| Crystal | Symmetry | Case | Functional | Remark | Highest optical phonon frequency at Γ [cm^-1] |
|---|---|---|---|---|---|
| ScHAt2 | P63/mmc | - | rVV10 | without LO-TO splitting | 846 |
| In3Ga3Sb2P4 | No. 8 | +1.6% (001) biaxial strain | DFT-PBEsol | without LO-TO splitting | 335 |
| RuRh2Pt | I-4m2 | - | DFT-HSE06 | without LO-TO splitting | 221 |
| Ru2NiAl3 | No. 164 | external pressure of 7.5 GPa | PET-OMat-S (machine-learned potential) | without LO-TO splitting | 372 |
| CuPdAs | No. 216 | - | DFT-r2SCAN | without LO-TO splitting | 200 |
| TaWS2Se2 | No. 156 | - | rVV10 | without LO-TO splitting | 384 |
| Mg6GeO8 | No. 225 | - | DFT-r2SCAN | without LO-TO splitting | 632 |
| Na2PbGeSe4 | Cm | - | DFT-PBEsol | without LO-TO splitting | 263 |